Computed values

When elpasolite Cs₂NaLuCl₆ is calculated with r2SCAN+rVV10, the net magnetization is 0.00 Bohr magnetons per atom. When YF₃ [P6₃/mmc] is calculated with r2SCAN, the net magnetization is 0.00 Bohr magnetons per atom. When Li₂PtPb [F4̄3m] is calculated with r2SCAN+rVV10, the net magnetization is 0.00 Bohr magnetons per atom. We ran r2SCAN on UAl4 [Cmmm] and found that its net magnetization is 0.00 Bohr magnetons per atom. When RbGeBr3 [Pna21] is calculated with r2SCAN+rVV10, the net magnetization is 0.00 Bohr magnetons per atom. When Eu₂SF₂ [P3̄m1] is calculated with r2SCAN (remark: the magnetic order is undecided), the net magnetization is 2.80 Bohr magnetons per atom. When CeTaC₂ [Fd3̄m] is calculated with r2SCAN, the net magnetization is 0.00 Bohr magnetons per atom. When Bi₂ScReO₈ [P1̄] is calculated with r2SCAN, the net magnetization is 0.00 Bohr magnetons per atom.